r²SCAN+rVV10 run on CsNb3Sn5 (space group P6/mmm) finished: formation energy from the elements = -0.20 eV per atom
DFT-r2SCAN run on La3GeSe2 (space group Immm), (010) facet finished: surface energy per unit area = 0.62 J m⁻²
DFT-r2SCAN run on In4Se5S (space group I-4m2) finished: bulk modulus B = 47 GPa
r²SCAN+rVV10 run on Ga14Se19 (space group C2) finished: bulk modulus B = 32 GPa
DFT (LDA) run on CoPdSn2Te2 (space group P21/c) finished: magnetization M = 0.00 μB/atom
DFT-r2SCAN run on RbCuO (space group I4/mmm) finished: G-modulus = 12 GPa, Young's modulus of elasticity = 33 GPa
G0W0 with spin-orbit coupling run on K3Bi3SnS8 (space group R-3m) finished: calculated band-gap energy = 2.15 eV
DFT-r2SCAN run on Ag2Te3O8 (space group P-1) finished: formation energy from the elements = -0.78 eV per atom
r²SCAN+rVV10 run on AlGe2As (space group Pmm2) finished: G-modulus = 48 GPa, Young's modulus of elasticity = 119 GPa
DFT-r2SCAN run on Cs2Zn3Sn2S8 (space group C2) finished: G-modulus = 24 GPa, Young's modulus of elasticity = 61 GPa
DFT-r2SCAN run on LuMn26Co27 (space group Pm-3m) finished: formation energy from the elements = -0.09 eV per atom
r²SCAN+rVV10 run on Ba3SiO (space group R-3c) finished: volume per atom = 30.3 Å³/atom
DFT-r2SCAN run on Zr3Pt2CuIn2Sb (space group Cm) finished: volume per atom = 21.1 Å³/atom
G0W0 with spin-orbit coupling run on Mg9PdSi10P20 (space group P1) finished: calculated band-gap energy = 1.84 eV
DD-r²SCANH with spin-orbit coupling run on ReTeSeCl4 (space group I-4) finished: calculated band-gap energy = 3.69 eV
DFT-r2SCAN run on GdZr7O15F (space group P1) finished: bulk modulus B = 162 GPa
r²SCAN+rVV10 run on Ga12SbAs2P9 (space group Cm) finished: G-modulus = 52 GPa, Young's modulus of elasticity = 130 GPa
r²SCAN+rVV10 run on K3NaSn4O6 (space group R3) finished: volume per atom = 19.3 Å³/atom
r²SCAN+rVV10 run on In3Bi (space group Pm-3m) finished: D_calc = 8.30 g/cm^3, ΔE vs. competing phases = 61 meV/atom, cohesive energy E_c = 2.58 eV per atom, DOS at the Fermi level = 0.48 per eV per atom
DFT-r2SCAN run on SrScHf2N4 (space group C2/m), (31-1) facet finished: surface energy per unit area = 1.08 J m⁻²
DFT-r2SCAN run on ZrPtGe (space group P-62m) finished: D_calc = 11.54 g/cm^3, ΔE vs. competing phases = 112 meV/atom, cohesive energy E_c = 6.08 eV per atom, DOS at the Fermi level = 0.38 per eV per atom
r²SCAN+rVV10 run on Rh5Bi8 (space group C2/m), (100) facet finished: E_vac − E_F = 4.05 eV
DFT-r2SCAN run on V2B5 (space group C2/m) finished: D_calc = 4.85 g/cm^3, ΔE vs. competing phases = 39 meV/atom, cohesive energy E_c = 6.36 eV per atom, DOS at the Fermi level = 0.35 per eV per atom
DFT-r2SCAN run on Pb15Zr16O45(TeO3) (space group P1) finished: D_calc = 7.79 g/cm^3, ΔE vs. competing phases = 64 meV/atom, cohesive energy E_c = 6.07 eV per atom